Computed values

According to transition-state theory on optB88-vdW//r2SCAN+rVV10 (no better than guessing on published processes), the initial uptake of tetrakis(tert-butoxo)hafnium after the inhibitor butanal (100 Pa; a layer with a one-molecule gap in each cell wherever it stays) on Ru(0001) (clean) vs. a-HfO₂ (6.7 OH nm⁻²) (precursor at 10 Pa) (remark: r2SCAN+rVV10 missed its lab check on sticking probabilities; first steps on ideal surfaces, not a film's selectivity; one patch of a glass that a learned potential made; the limits are for a further step that takes 1 s or no time; this approach missed its lab check on selectivity; uptake on HfO2 is rough; uptake on Ru(0001) may be too high) has a lower limit of log10 of the uptake rate on Ru(0001) over that on HfO2 (150 °C) of -4.3 and a upper limit of log10 of the uptake rate on Ru(0001) over that on HfO2 (150 °C) of 0.0.